Computed values

According to RPBE//r²SCAN+rVV10, the reaction Mg* + 2 F* + en(g) → Mg vacancy + MgF2(en)(g) (en = ethylenediamine) at a top Mg atom (originally bonded to 5 F) on (110)-oriented MgF₂ surface (periodic surface cell, 1.58 nm² in area) (remark: not checked against measurements) has an overall reaction energy per removed atom of 2.71 eV.

According to ωB97M-V//r²SCAN+rVV10, the reaction Hf* + 4 F* + 2 HCOOH(g) → Hf vacancy + HfF2(HCOO)2(g) + 2 HF(g) at a top Hf atom (originally bonded to 6 F; already out on the surface, 6.3 Å from its lattice site) on HfO₂(1̄11) (monoclinic, fluorinated surface, 18.3 F/nm²) (rebuilt surface geometry, in-plane cell area 1.31 nm²) (remark: r2SCAN+rVV10 missed its lab check on which materials etch; the surface has many rebuilt forms, and lower ones may exist; the surface is metastable, as it has a lower form) has an overall reaction energy per removed atom of 2.81 eV.

According to r²SCAN+rVV10, the reaction Hf* + 4 F* + H2(g) → Hf vacancy + HfHF3(g) + HF(g) at a top Hf atom (originally bonded to 6 F) on (1̄11)-oriented HfF₄ surface (periodic surface cell, 1.78 nm² in area) (remark: this method missed its lab check on which materials etch) has an overall reaction energy per removed atom of 5.12 eV.

At the r²SCAN+rVV10 level, the reaction Sc* + 3 F* + CH3SH(g) → Sc vacancy + ScF2(SCH3)(g) + HF(g) at a top Sc atom (originally bonded to 5 F) on 5-coordinated surface site of ScF₃ (100) (periodic surface cell, 1.62 nm² in area) (remark: this method missed its lab check on which materials etch; includes a rearrangement of the surface; the vacancy's form may be peculiar to r2SCAN+rVV10) shows an overall reaction energy per removed atom of 6.33 eV.